Calculated properties

Formula  Symmetry  Method  Result
Na₂Ce₂US₆  #12  r2SCAN+rVV10  principal component of the electric field gradient at the sodium site -0.23 ×10²¹ V/m²; Na quadrupolar asymmetry parameter η<sub>Q</sub> 0.29; modulus of the sodium nuclear quadrupole coupling e²Qq/h 0.570 MHz; highest-frequency Na NQR line 0.289 MHz
Rb<sub>4</sub>LiNp<sub>3</sub>O<sub>12</sub>  I4/mmm  r2SCAN+U  principal component of the electric field gradient at the rubidium site 1.42 ×10²¹ V/m²; Rb quadrupolar asymmetry parameter η<sub>Q</sub> 0.01; modulus of the rubidium nuclear quadrupole coupling e²Qq/h 4.58 MHz; highest-frequency Rb NQR line 2.29 MHz; principal component of the electric field gradient at the lithium site 0.014 ×10²¹ V/m²; Li quadrupolar asymmetry parameter η<sub>Q</sub> 0.00
Pd<sub>7</sub>ZnSb<sub>2</sub>Te<sub>2</sub>  I4/mmm  r²SCAN  principal component of the electric field gradient at the zinc site 0.21 ×10²¹ V/m²; Zn quadrupolar asymmetry parameter η<sub>Q</sub> 0.00; modulus of the zinc nuclear quadrupole coupling e²Qq/h 0.632 MHz; highest-frequency Zn NQR line 0.189 MHz; principal component of the electric field gradient at the antimony site -19.2 ×10²¹ V/m²; Sb quadrupolar asymmetry parameter η<sub>Q</sub> 0.00
Pd<sub>7</sub>InBi<sub>2</sub>Te<sub>2</sub>  I4/mmm  r²SCAN  principal component of the electric field gradient at the indium site -0.31 ×10²¹ V/m²; In quadrupolar asymmetry parameter η<sub>Q</sub> 0.00; modulus of the indium nuclear quadrupole coupling e²Qq/h 5.76 MHz; highest-frequency In NQR line 0.960 MHz; principal component of the electric field gradient at the bismuth site -47.9 ×10²¹ V/m²; Bi quadrupolar asymmetry parameter η<sub>Q</sub> 0.00
Y4Pd2O  P21/m  r²SCAN  principal component of the electric field gradient at the oxygen site 0.40 ×10²¹ V/m²; O quadrupolar asymmetry parameter η<sub>Q</sub> 0.45; modulus of the oxygen nuclear quadrupole coupling e²Qq/h 0.248 MHz; highest-frequency O NQR line 0.072 MHz
Mo2Be3B2  C2/m  r²SCAN  principal component of the electric field gradient at the molybdenum site -8.37 ×10²¹ V/m²; Mo quadrupolar asymmetry parameter η<sub>Q</sub> 0.23; modulus of the molybdenum nuclear quadrupole coupling e²Qq/h 4.45 MHz; highest-frequency Mo NQR line 1.32 MHz; principal component of the electric field gradient at the boron site -0.33 ×10²¹ V/m²; B quadrupolar asymmetry parameter η<sub>Q</sub> 0.94
Mn<sub>3</sub>Pt<sub>4</sub>Al  I4/mmm  r²SCAN  principal component of the electric field gradient at the aluminum site 0.22 ×10²¹ V/m²; Al quadrupolar asymmetry parameter η<sub>Q</sub> 0.16; modulus of the aluminum nuclear quadrupole coupling e²Qq/h 0.795 MHz; highest-frequency Al NQR line 0.237 MHz
RbV(HPO3)2  Cmc21  r2SCAN+U  principal component of the electric field gradient at the rubidium site -0.89 ×10²¹ V/m²; Rb quadrupolar asymmetry parameter η<sub>Q</sub> 0.65; modulus of the rubidium nuclear quadrupole coupling e²Qq/h 2.88 MHz; highest-frequency Rb NQR line 1.54 MHz; principal component of the electric field gradient at the vanadium site 7.06 ×10²¹ V/m²; V quadrupolar asymmetry parameter η<sub>Q</sub> 0.89
ScSeBr  Pmmn  r2SCAN+rVV10  principal component of the electric field gradient at the scandium site 1.10 ×10²¹ V/m²; Sc quadrupolar asymmetry parameter η<sub>Q</sub> 0.03; modulus of the scandium nuclear quadrupole coupling e²Qq/h 5.85 MHz; highest-frequency Sc NQR line 1.25 MHz; principal component of the electric field gradient at the selenium site 3.28 ×10²¹ V/m²; Se quadrupolar asymmetry parameter η<sub>Q</sub> 0.39
YMn₆Sn₄Ge₂  #191  r²SCAN  principal component of the electric field gradient at the yttrium site -0.95 ×10²¹ V/m²; Y quadrupolar asymmetry parameter η<sub>Q</sub> 0.05; principal component of the electric field gradient at the manganese site -3.68 ×10²¹ V/m²; Mn quadrupolar asymmetry parameter η<sub>Q</sub> 0.66; modulus of the manganese nuclear quadrupole coupling e²Qq/h 29.3 MHz; highest-frequency Mn NQR line 8.21 MHz
cubic potassium hexachlorotellurate(IV)  -  r2SCAN+rVV10  principal component of the electric field gradient at the potassium site 0.00 ×10²¹ V/m²; principal component of the electric field gradient at the tellurium site 0.00 ×10²¹ V/m²; principal component of the electric field gradient at the chlorine site 14.8 ×10²¹ V/m²; Cl quadrupolar asymmetry parameter η<sub>Q</sub> 0.00; modulus of the chlorine nuclear quadrupole coupling e²Qq/h 29.3 MHz; highest-frequency Cl NQR line 14.7 MHz
Fr<sub>3</sub>H<sub>2</sub>Br  P-3m1  r2SCAN+rVV10  principal component of the electric field gradient at the hydrogen site -0.013 ×10²¹ V/m²; H quadrupolar asymmetry parameter η<sub>Q</sub> 0.00; modulus of the hydrogen nuclear quadrupole coupling e²Qq/h 0.0009 MHz; highest-frequency H NQR line 0.0007 MHz; principal component of the electric field gradient at the bromine site 2.11 ×10²¹ V/m²; Br quadrupolar asymmetry parameter η<sub>Q</sub> 0.00